Calculated properties

Within rev-vdW-DF2 on r2SCAN+rVV10 geometries, one B atom on free-standing monolayer h-BN with a four-atom hole (one B and its three neighbours) (remark: r2SCAN+rVV10 missed the one such barrier measured; bonds of the sheet break open; changing places with one of the sheet's atoms may be far easier; partly strain, at r2SCAN+rVV10's lattice constant) is found to have an E_TS for permeation (relative to the free atom) of -3.33 eV and an E_TS for crossing the sheet vs an adatom on the pristine sheet of -2.67 eV.